First-principles data

Task: estimate the GFN1-xTB (tight binding) result for Mo3 Nb1 S1 Se7 [P3m1, #156] (+0.8% (0001) biaxial strain).
Answer: density of states within about 0.4 eV of the Fermi energy 0.297 states/eV per atom

Task: estimate the PBEsol result for O6 Te1 W1 [Cmmm, #65].
Answer: CBM effective mass 0.39 m0